Simulation summary

When the band of the N-H stretch of NH bonded to two Si (9 modes per cell) on β-Si3N4(0001) with 6.0 F and 6.0 NH per nm² (computational cell 1.5 nm² in area) is calculated with GGA-PBEsol (remark: not checked against measurements), the IR intensity per cell with the field normal to the surface is 160 km/mol.
We ran rev-vdW-DF2 on the band of the scissor of CH2 bonded to C and S (one mode per cell) at the reacting site after the step OH* + EtSH → SEt* + H2O on hydroxylated monoclinic HfO2(-111), with 2.3 terminal OH and 2.3 bridging OH per nm² (1.3 nm² cell) (remark: not checked against measurements; the product may have lower forms) and found that its IR intensity per cell with the field normal to the surface is 0.0 km/mol.
When the band of the bend of GeH bonded to Ge and two Si (2 modes per cell) at the reacting site after the step SiH2Cl2(g) → SiHCl2* + H* (at two bonded surface atoms (bare Ge and bare Ge)) on Si(110) slab with H atoms on the remaining surface sites (computational cell 1.3 nm² in area) is calculated with r2SCAN+rVV10 (remark: not checked against measurements; this method's intensities are noisy on Si and Ge, and weak ones by twofold or more; the product may have lower forms), the IR intensity per cell with the field normal to the surface is 0.6 km/mol.
We ran r2SCAN+rVV10 on the band of the O-H stretch of weakly hydrogen-bonded OH bonded to Si (one mode per cell) at the reacting site before the step O-H* + Hf(NEtMe)4 → O-Hf(NEtMe)3* + HNEtMe on α-cristobalite SiO2(101) with 4.9 single silanols per nm² (1.6 nm² cell) (remark: not checked against measurements) and found that its IR intensity per cell with the field normal to the surface is 18 km/mol.
We ran rev-vdW-DF2 on the band of the scissor of NH2 bonded to Al and N (one mode per cell) at the reacting site after the step N2H4(g) → N2H3* + H* (at two bonded surface atoms (bare Al and bare N)) on clean AlN(10-10) (1.2 nm² cell) (remark: not checked against measurements; the product may have lower forms) and found that its IR intensity per cell with the field normal to the surface is 11 km/mol.
We ran GGA-PBEsol on the band of the wag of CH2 bonded to C and S (mixed with the rock of CH3 bonded to C; one mode per cell) at the reacting site after the step EtSH → SEt* + H* (EtSH dissociates at a bond to H) on clean Ru(0001) surface (computational cell 1.0 nm² in area) (remark: not checked against measurements; the product may have lower forms) and found that its IR intensity per cell with the field normal to the surface is 8.2 km/mol.
When the band of the rock of CH3 bonded to Si (mixed with the antisymmetric Si-C stretch of CH3 bonded to Si; the 2nd highest in wavenumber of 3 such; 2 modes per cell) at the reacting site after the step SiMe3(NMe2) → SiMe3* + NMe2* on adsorbate-free α-Al₂O₃(0001) (computational cell 1.4 nm² in area) is calculated with GGA-PBEsol (remark: not checked against measurements; the product may have lower forms), the IR intensity per cell with the field normal to the surface is 0.4 km/mol.
We ran rev-vdW-DF2 on the band of the antisymmetric C-H stretch of CH3 bonded to N (the higher in wavenumber of 2 such; 3 modes per cell) at the reacting site after the step Ge-H* + Hf(NMe2)4 → Ge-Hf(NMe2)3* + HNMe2 on H-saturated Ge(100)-2×1 (two H per dimer, one on each Ge) (computational cell 1.3 nm² in area) (remark: not checked against measurements; the product may have lower forms) and found that its IR intensity per cell with the field normal to the surface is 4.8 km/mol.
When the band of the bend of OH bonded to two In (one mode per cell) at the reacting site before the step O-H* + SiMe3(NMe2) → O-SiMe3* + HNMe2 on hydroxylated (111) surface of bixbyite In₂O₃ with a bridging OH density of 3.4 nm⁻² (computational cell 1.8 nm² in area) is calculated with rev-vdW-DF2 (remark: not checked against measurements), the IR intensity per cell with the field normal to the surface is 0.1 km/mol.
When the band of the bend of GeH bonded to Ge and two Si (2 modes per cell) at the reacting site after the step Si-H* + HfCl4 → Si-HfCl3* + HCl on H/Si₀.₅Ge₀.₅(100)-(2×1) with two H per dimer (one on each atom) (computational cell 1.2 nm² in area) is calculated with rev-vdW-DF2 (remark: not checked against measurements; one random arrangement of the alloy; the product may have lower forms), the IR intensity per cell with the field normal to the surface is 0.7 km/mol.